Simulation summary

| Crystal | Space group | Method | Single-crystal elastic constant C44 [GPa] | Single-crystal elastic constant C55 [GPa] | Single-crystal elastic constant C66 [GPa] | Single-crystal elastic constant C15 [GPa] | Single-crystal elastic constant C25 [GPa] | Single-crystal elastic constant C35 [GPa] |
|---|---|---|---|---|---|---|---|---|
| ZnSnAsP | Cc | r2SCAN | 51.8 | 51.8 | 26.1 | 0.0 | 0.2 | 0.2 |